1. Ga<sub>2</sub>AgNaO<sub>4</sub> (I-4): r2SCAN O 2p electron count per atom (filled states) 5.0, DOS-weighted average of E − E<sub>VBM</sub> over occupied O 2p states -2.94 eV
2. AlAu<sub>6</sub>Pd<sub>12</sub> (R-3): r2SCAN Pd 4d electron count per atom (filled states) 9.4, occupied Pd 4d band center relative to the Fermi level -2.28 eV, Au 5d electron count per atom (filled states) 9.7, occupied Au 5d band center relative to the Fermi level -4.04 eV, Al 3p electron count per atom (filled states) 1.9, occupied Al 3p band center relative to the Fermi level -3.75 eV
3. BaZnSe<sub>2</sub>O<sub>6</sub> (P2<sub>1</sub>/c): r2SCAN Ba 5p electron count per atom (filled states) 5.9, DOS-weighted average of E − E<sub>VBM</sub> over occupied Ba 5p states -10.40 eV, Zn 3d electron count per atom (filled states) 9.9, DOS-weighted average of E − E<sub>VBM</sub> over occupied Zn 3d states -4.34 eV, Se 4p electron count per atom (filled states) 2.1, DOS-weighted average of E − E<sub>VBM</sub> over occupied Se 4p states -4.62 eV
4. In<sub>9</sub>Co<sub>2</sub>La (P6/mmm): r2SCAN La 5d electron count per atom (filled states) 1.9, occupied La 5d band center relative to the Fermi level -2.07 eV, La 4f electron count per atom (filled states) 0.2, occupied La 4f band center relative to the Fermi level -1.16 eV, Co 3d electron count per atom (filled states) 8.0, occupied Co 3d band center relative to the Fermi level -1.77 eV